With PET-MAD, by classical dynamics, we obtain for ScHf2Sb in Cmcm (temperature: 1800) an average coefficient of linear thermal expansion between 300 K and 1800 K from MD simulations using a universal machine-learning potential of 9.9 ×10⁻⁶ K⁻¹.
With DFT-r2SCAN, we obtain for Cu15AgAl4 in P4/mmm a modulus of elasticity in shear of 48 GPa and an E-modulus of 130 GPa.
Calculations on Cu8Ti15SiO40 in P1 with DFT-HSE06 yield a formation energy from the elements of -2.50 eV/atom.
Calculations on the (010) surface plane of Mn2B3 in Cmcm (spin-restricted) with DFT-r2SCAN yield a surface energy σ of 2.43 J m⁻².
With r2SCAN+rVV10, we obtain for CaMn2F6 in P-31m (remark: the magnetic order is undecided) a largest atom-resolved magnetic moment of 4.24 μB, a μ_0M of 0.95 T and an energy of the lowest non-ferromagnetic order relative to the ferromagnetic state of 0.0 meV per magnetic atom.
Calculations on Nd4Mg3Co2 in P2/m with DFT-r2SCAN yield a modulus of elasticity in shear of 19 GPa and an E-modulus of 50 GPa.
With r2SCANh, we obtain for La3BiSe6 in Pnnm a calculated E_gap of 1.57 eV.
With r2SCAN+rVV10, we obtain for BiIn2GaS6 in P2_1/m a modulus of elasticity in shear of 25 GPa and an E-modulus of 62 GPa.
With r2SCANh, we obtain for CoTe7S7O29(SO3) in P1 (remark: the magnetic order is undecided) a largest atom-resolved magnetic moment of 2.95 μB and a μ_0M of 0.05 T.
With r2SCAN+rVV10, we obtain for BaBiO2(NO3) in Cm a cell volume per atom of 16.1 Å3/atom.
Calculations on the (201) surface of PrPdSb2 in P4/nmm with DFT-r2SCAN yield a WF of 4.37 eV.
With DFT-r2SCAN, we obtain for the (211) surface of Pr2NdSi2 in P4/mbm a surface energy σ of 1.05 J m⁻².